First-principles data

At the B3LYP-D4/C-PCM level, TS1 for V-O cleavage of VO(OH)₂-OVO(OH)₂ (V₂O₅ cluster model) by HF + H₃O⁺ in aqueous solution (3 further explicit waters, etchant at 1 mol/L, its parts already together, a path on which the metal first binds the new group; at this point: V-F forms and H transfer) shows a V(central)–O(leaving) bond length of 1.809 Å, a modulus of the imaginary frequency ωi of 152 cm-1, a length of the forming V–F bond of 2.253 Å and an angle θ between the incipient bond and the bond to the leaving group (LG) of 79 degrees. According to ωB97X-D3(BJ), gaseous VOBr⁺ (doublet, cation of: bromooxovanadium) has a R_V–O of 1.515 Å, a R_V–Br of 2.233 Å and a bromine–vanadium–oxygen angle of 116 degrees. According to ωB97X-D3(BJ), gaseous V(O)H3⁻ (doublet, anion of: trihydridooxovanadium) has a R_V–O of 1.584 Å, a shortest centre–ligand V–H bond distance of 1.677 Å, a maximum V–H distance (central atom to ligand) of 1.741 Å, a min ∠H-V-H of 100 degrees, a widest angle at vanadium between two V–H bonds of 118 degrees and a θ_min(H–V–O) of 104 degrees. At the ωB97X-D3(BJ) level, gaseous V(OiPr)2⁺ (triplet, cation of: diisopropoxovanadium) shows a central atom–ligand distance d(V–O) of 1.711 Å and a θ_O-V-O of 176 degrees. According to B3LYP-D4/C-PCM, the initial intermediate in aqueous-phase V–O bond breaking by HF₂⁻ in the VO(OH)₂–OVO(OH)₂ cluster model of V₂O₅ (3 further explicit waters, etchant at 1 mol/L, a path on which the metal first binds the new group; at this point: with the bond whole and a new group other than water on the metal) has a V(central)–O(leaving) bond length of 1.778 Å, a new V–F bond length of 1.798 Å and an angle between the newly formed bond and the leaving-group bond of 109 degrees. According to ωB97X-D3(BJ), gaseous V(OH) (name: hydroxovanadium) has a R_V–O of 1.816 Å.